HSE06 run on rutile GeO2 in P42/mnm, interstitial Co finished: distance from the Co atom to its nearest neighbour, O (charge +3) = 1.79 Å, distance from the Co atom to its nearest neighbour, O (charge +2) = 1.80 Å, distance from the Co atom to its nearest neighbour, O (charge +1) = 1.85 Å
DD-RSH-CAM run on YAG (Y3Al5O12) in Ia-3d, Co on Al's site, on the 16a site with 6 O neighbours at a mean 1.92 Å (remark: this charge state isn't settled) finished: distance from the Co atom to its nearest neighbour, O (charge +4) = 1.83 Å, displacement of the Co atom from the lattice site (charge +4) = 0.26 Å, distance from the Co atom to its nearest neighbour, O (charge -1) = 2.09 Å, displacement of the Co atom from the lattice site (charge -1) = 0.00 Å
r2SCAN run on alpha-tellurium dioxide in P41212, #92, Co interstitial (Co_{i}) (remark: this charge state isn't settled) finished: distance from the Co atom to its nearest neighbour, O (charge +4) = 1.75 Å, distance from the Co atom to its nearest neighbour, O (charge +3) = 1.86 Å, distance from the Co atom to its nearest neighbour, O (charge +2) = 1.96 Å, distance from the Co atom to its nearest neighbour, O (charge 0) = 1.92 Å, distance from the Co atom to its nearest neighbour, O (charge -2) = 1.98 Å, distance from the Co atom to its nearest neighbour, O (charge -3) = 1.90 Å